Simulation summary

r²SCAN+rVV10 gives a (102)-oriented Cs2WSe4 surface (Pnma) a specific surface energy of 0.23 J/m².

r²SCAN+rVV10 predicts that a (111)-oriented Rb2Zn3F8 surface (C2/m) has a specific surface energy of 0.42 J/m².

DFT-r2SCAN predicts that the (11-1) surface of CaS2O7 (P21/c) has a specific surface energy of 0.40 J/m².

DFT-r2SCAN gives a (20-21)-oriented Ba3MgRu2O9 surface (P63/mmc) (remark: may be polar) a specific surface energy of 1.16 J/m².

DFT-r2SCAN predicts that a (111)-oriented cubic LaOF surface (F-43m) (remark: may be polar) has a specific surface energy of 0.96 J/m².

DFT-r2SCAN predicts that a (201)-oriented Li2Nb4O11 surface (C2/c) has a specific surface energy of 0.92 J/m².

r²SCAN+rVV10 predicts that a (102)-oriented CuHg2AlSe4 surface (I-4) (remark: may be polar) has a specific surface energy of 0.57 J/m².

DFT-r2SCAN predicts that a (012)-oriented Ta3Fe3AlSi5 surface (Immm) has a specific surface energy of 2.35 J/m².

r²SCAN+U predicts that a (21-30)-oriented Li2Fe3SbO8 surface (P63mc) has a specific surface energy of 1.08 J/m².

DFT-r2SCAN gives a (11-20)-oriented Tc2Fe3Al4 surface (P-3m1) a specific surface energy of 2.00 J/m².

DFT-PBEsol gives a (11-21)-oriented CuSb surface (P63/mmc) a specific surface energy of 0.74 J/m².

r²SCAN+rVV10 gives a (201)-oriented KIn2Bi3 surface (P-421m) a specific surface energy of 0.45 J/m².

DFT-r2SCAN gives the (001) surface of Cu8TlAl27As18Se18 (P-4m2) (remark: may be polar) a specific surface energy of 0.50 J/m².

DFT-r2SCAN predicts that a (311)-oriented TiMn15Ni16 surface (Fm-3m) has a specific surface energy of 2.25 J/m².

DFT-r2SCAN gives the (101) surface of AgZn2GaSe4 (I-42m) a specific surface energy of 0.45 J/m².

r²SCAN+rVV10 predicts that a (310)-oriented Zr4TiSiSb2 surface (I4/mcm) has a specific surface energy of 1.88 J/m².

r²SCAN+rVV10 predicts that the (001) surface of SmCo4Sn6 (I-42m) has a specific surface energy of 1.08 J/m².

r²SCAN+rVV10 predicts that a (01-18)-oriented ScSnO2 surface (R-3m) has a specific surface energy of 0.91 J/m².

DFT-r2SCAN predicts that a (001)-oriented Sr7Pb3N2 surface (I4/mmm) has a specific surface energy of 0.24 J/m².

DFT-r2SCAN predicts that a (01-12)-oriented LiCa7Zr8(BO3)16 surface (P1) has a specific surface energy of 0.75 J/m².

DFT-r2SCAN predicts that the (10-14) surface of Sr2Mg7 (R-3m) has a specific surface energy of 0.69 J/m².

DFT-r2SCAN gives the (331) surface of Co2TiGe (Fm-3m) a specific surface energy of 2.40 J/m².

DFT-r2SCAN gives a (30-31)-oriented ThHg3 surface (P63/mmc) a specific surface energy of 0.85 J/m².

DFT-r2SCAN gives the (100) surface of Sc5Si4 (Cmce) a specific surface energy of 1.23 J/m².

DFT-r2SCAN gives a (021)-oriented LaAu4Ge2 surface (Cmmm) a specific surface energy of 0.91 J/m².

r²SCAN+rVV10 gives a (211)-oriented Gd4As3 surface (I-43d) a specific surface energy of 1.23 J/m².

DFT-r2SCAN gives a (110)-oriented inverse spinel Zn2SnO4 surface (P4122) a specific surface energy of 1.21 J/m².

DFT-r2SCAN predicts that a (110)-oriented Sr23Hf4VO32 surface (Cmmm) has a specific surface energy of 0.64 J/m².

DFT-r2SCAN gives a (110)-oriented Sc11Ir4 surface (Fm-3m) a specific surface energy of 1.65 J/m².

DFT-r2SCAN gives a (111)-oriented SmTiPt6 surface (P4/mmm) a specific surface energy of 1.96 J/m².

DFT-PBEsol predicts that a (01-18)-oriented Ti4CN3 surface (R-3m) has a specific surface energy of 1.61 J/m².

DFT-r2SCAN predicts that the (10-1) surface of AlB15As8P8 (C2) has a specific surface energy of 1.75 J/m².